Simulation summary

## Sr2MgTeO6 [C2/m, No. 12]
a fit to the RPA's screening (on r2SCAN's bands) results
inverse range of the screening: 1.47 Å⁻¹

## tetraarsenic triselenide (As4Se3) [Pnma, No. 62]
a fit to the RPA's screening (on r2SCAN's bands) results
inverse range of the screening: 1.17 Å⁻¹

## Na3Sr2TaO6 [C2/m, No. 12]
a fit to the RPA's screening (on r2SCAN's bands) results
inverse range of the screening: 1.33 Å⁻¹

## 10H-ZnS [P63mc]
a fit to the RPA's screening (on r2SCAN's bands) results
inverse range of the screening: 1.28 Å⁻¹

## AgHg2GaS4 [I-42m]
a fit to the RPA's screening (on r2SCAN's bands) results
inverse range of the screening: 1.23 Å⁻¹

## Li2Tl2SnTe4 [Ibam, No. 72]
a fit to the RPA's screening (on r2SCAN's bands) results
inverse range of the screening: 1.11 Å⁻¹

## PbZrO3 [Amm2]
a fit to the RPA's screening (on r2SCAN's bands) results
inverse range of the screening: 1.36 Å⁻¹

## Na2ZnSe2 [Ibam, No. 72]
a fit to the RPA's screening (on r2SCAN's bands) results
inverse range of the screening: 1.13 Å⁻¹

## Al2CS [I-42d, No. 122]
a fit to the RPA's screening (on r2SCAN's bands) results
inverse range of the screening: 1.29 Å⁻¹

## stannite Cu2ZnSiTe4 [I-42m]
a fit to the RPA's screening (on r2SCAN's bands) results
inverse range of the screening: 1.19 Å⁻¹

## Ag2ZnSiSe4 [I-4, No. 82]
a fit to the RPA's screening (on r2SCAN's bands) results
inverse range of the screening: 1.22 Å⁻¹

## wurtzite-derived zinc antimony nitride [Cmc2_1, No. 36]
a fit to the RPA's screening (on r2SCAN's bands) results
inverse range of the screening: 1.36 Å⁻¹

## 4H-gallium(II) selenide
a fit to the RPA's screening (on r2SCAN's bands) results
inverse range of the screening: 1.19 Å⁻¹

## Sr3CaHf4O12 [Pm, No. 6]
a fit to the RPA's screening (on r2SCAN's bands) results
inverse range of the screening: 1.43 Å⁻¹

## LiSb3O8 [C2/c]
a fit to the RPA's screening (on r2SCAN's bands) results
inverse range of the screening: 1.42 Å⁻¹

## Cs3Y3HgCd2Se9 [Cmcm]
a fit to the RPA's screening (on r2SCAN's bands) results
inverse range of the screening: 1.19 Å⁻¹